Calculated properties

At the ωB97M-V/C-PCM//B3LYP-D4 level, F⁻-induced Si-N bond rupture with NH4⁺ present in the Si(CH2SiH3)(OH)2-NHSiH3 cluster model of SiCN in aqueous media (3 further explicit waters, etchant at 1 mol/L, its parts already together, associative path) (remark: this method missed its lab check; in ωB97M-V/SMD it lies below a neighboring minimum, so is no barrier from that side) shows a free energy of the third activated complex (H transfer) relative to the sum of the individual reactant free energies at 25 °C of 39.5 kJ mol⁻¹ and a Gibbs free energy of the fourth transition state (Si-N bond cleavage) relative to the separated reactants at 25 °C of 43.9 kJ mol⁻¹.